Computed values

r2SCAN+rVV10 predicts that a C atom (in C2F3O2; bonded to 2 O and C) of the adsorbed product of the step OH* + CF3COOH → O2CCF3* + H2O on hydroxylated bixbyite Y2O3(111) substrate with 3.1 × 10¹⁴ bridging OH groups/cm² (θ = 0.52 nm⁻²) (remark: the product may have lower forms) has a smallest bonded C–O distance of 1.24 Å, a maximum C–O bond length of 1.26 Å, a d_C-C of 1.56 Å and a z − z(top heavy atom of the adsorbate-free surface) of 0.8 Å.